Simulation summary

gas-phase reaction AuMe3(NCMe) → AuMe3 + MeCN, NCMe: acetonitrile / a collision-limit estimate on ωB97M-V//PBE0-D3(BJ) (remark: not checked against measurements) / log10 of an upper bound on the high-pressure rate constant in s⁻¹ (200 °C) 8.0 / log10 of an upper bound on the high-pressure rate constant in s⁻¹ (300 °C) 9.6 / log10 of an upper bound on the high-pressure rate constant in s⁻¹ (400 °C) 10.7
a bilayer of α-In2Se3 (fourfold side down) on α-In2Se3 (fourfold side up) in AcBbA BcCaB stacking, under a vertical pressure of 8 GPa, sites lettered from the bottom, anions in capitals / r2SCAN+rVV10 (remark: not checked against measurements; a layer's own planes slip at some shifts, so it may keep its form only by symmetry; the stacking is a saddle in r2SCAN+rVV10 once the layers' own planes may shear) / interlayer spacing between the facing atomic planes 2.450 Å / electrostatic potential step (vacuum above minus below) 1.5 mV / interlayer shear mode of rigid layers 27.8 cm-1 / interlayer breathing mode of rigid layers 46.9 cm-1 / mean electrostatic potential at the upper layer's atoms minus the lower's 7.6 mV / electron transfer from the lower layer to the upper 0.76 ×10¹² cm⁻²
aqueous cleavage of the Ge-O bond of Ge(OH)3-OSiH3 (a cluster model of SiGe's oxide) by two HF, 3 further explicit waters, etchant at 1 mol/L, its parts already together, a second alternative to the lowest path found, associative path / PBE0-D3(BJ)/SMD//B3LYP-D4 (remark: this method missed its lab check) / Gibbs energy barrier at 25 °C (largest rise from the reactants or any minimum reached first) 43.7 kJ/mol
magnesia (space group Fm-3m, cubic), arsenic incorporated on the oxygen sublattice, charge +1, 2 unpaired electrons, no free-carrier scattering, 1e20 defects/cm³ / HSE06 (partly with r2SCAN force constants) + T-matrix and Boltzmann transport (remark: the same calculation in r2SCAN missed its lab check on dopants that give free carriers; leaves out scattering by the defect's spin or reorientation) / lattice thermal conductivity at 300 K (with only the defect's mass change) 45.8 W/(m K)
gas-phase dissociation PEt3 → PEt2 + C2H5 / CCSD(T)//ωB97X-D3(BJ) (remark: not checked against measurements) / bond dissociation energy at 0 K 3.03 eV
insizwaite (platinum dibismuthide), r2SCAN structure / PBEsol + Boltzmann transport with a constant relaxation time (remark: the same calculation in r2SCAN missed its lab check on Hall coefficients for a constant mean free path; without dispersion, so weakly bound layers or chains may lie too far apart; the mean Hall coefficient's sign depends on the scattering that is assumed) / ordinary weak-field Hall coefficient at 295 K (negative if electron-like) -1.24 ×10⁻¹⁰ m³/C
clean monoclinic HfO2(-111) slab, C atom (bonded to O and 2 C) of intact adsorbed hexafluoroacetylacetone (enol), coverage 0.76 per nm² / r2SCAN on r2SCAN+rVV10 geometries (remark: at best metastable, as a reacted form is lower) / Bader charge of C (ground state) 0.76 e / Bader charge of C (with the core hole, counting its charge) -0.40 e / adsorbate's gain of Bader electrons with the core hole (which overstates the charge transfer) 0.21
a free-standing (101) film of 5 cation layers cut from polar orthorhombic (Pca21) Hf0.5Zr0.5O2, polar axis c, Hf and Zr in alternate planes, bare / r2SCAN+rVV10 (remark: not checked against measurements; it may have no barrier to the lower form; only metastable; the k-mesh can miss a band edge) / electron affinity (from the bulk band edge, polarization's positive face) 1.74 eV / electron affinity (from the bulk band edge, polarization's negative face) 2.77 eV
AlCl adsorbate on W(110) / r2SCAN+rVV10//rev-vdW-DF2 (remark: the same calculation in rev-vdW-DF2 missed its lab check on binding energies) / harmonic free energy of adsorption at 10 Pa (200 °C) -2.22 eV / harmonic free energy of adsorption at 10 Pa (300 °C) -1.99 eV / harmonic free energy of adsorption at 10 Pa (400 °C) -1.76 eV
second transition state in the aqueous oxidation of the Ge-Si bond of Ge(OSiH3)(SiH3)2-SiH3 (a cluster model of SiGe under its native oxide) by peracetic acid, 3 further explicit waters, etchant at 1 mol/L, multistep oxidation; at this point: Ge-O forms, Ge-Si breaks, O-O breaks and H transfer / ωB97M-V/SMD//B3LYP-D4 / Ge-Si Wiberg bond order (bond to the leaving group) 0.72 / intrinsic atomic orbital charge on the central Ge 0.21 e / intrinsic atomic orbital charge on the leaving Si 0.70 e / Ge-O Wiberg bond order (forming bond) 0.13
H2O on the clean W-terminated WC(0001) surface, coverage 1.14 per nm², intact / RPBE (remark: the same calculation in r2SCAN+rVV10 missed its lab check) / adsorption energy (negative if bound) -0.36 eV
Cu at the Σ3 (112)[1-10] symmetric tilt grain boundary in fcc Rh, one solute atom per 0.71 nm² / RPBE (remark: only its sign in r2SCAN was checked against measurements) / Rice-Wang change in the work of separation per solute atom (negative if embrittling) (solute at its most stable site on either fracture surface) -0.47 eV
pristine Cu(111), reaction [C4H9N]H* + RuO4 → [C4H9N]ORuO2(OH)* at a full inhibitor layer of butylamine (bound by BuNH2 → C4H10N* + ½ H2; 6.1 per nm²), 1.48 nm² cell, gas at 10 Pa / transition-state theory on r2SCAN+rVV10 (remark: not checked against measurements; an unconfirmed saddle; the adsorbed precursor is ionized, so this holds only at about one per cell; with estimated vibrations) / log10 of the net rate per site in s⁻¹, ignoring competing reactions (150 °C) -4.8 / log10 of the net rate per site in s⁻¹, ignoring competing reactions (250 °C) -3.8 / log10 of the net rate per site in s⁻¹, ignoring competing reactions (350 °C) -3.2
substitutional Zn at the Ni site 4.2 Å below the Al/Ni-terminated NiAl(110) surface / RPBE on rescaled rev-vdW-DF2 geometries (remark: the same calculation in rev-vdW-DF2 missed its lab check on pure metals) / substitution energy (Zn taken from solid Zn, Ni returned to ferromagnetic solid Ni) 1.49 eV
gas-phase dissociative ionization e⁻ + NHtBu → NtBu⁺ (rearranged) + H + 2 e⁻, parent molecule: tert-butylaminyl radical / CCSD(T)//ωB97X-D3(BJ) (remark: not checked against measurements) / thermochemical threshold energy at 0 K 9.79 eV
Ni2Si (space group Pnma), jump of one host Si atom into a neighboring Si vacancy, 3.11 Å jump with fractional vector -0.5, 0, 0.27 / DFT (r2SCAN) (remark: not checked against measurements; may depend on the cell's size) / energy barrier 2.16 eV